Calculated properties

When CsCo2ScCl8 [C2/m] is calculated with r²SCAN+U+rVV10, the Curie Weiss temperature is -3.3 K.

We ran DFT-r2SCAN on Cu2MoBr6 [C2/m] and found that its Curie Weiss temperature is -20 K.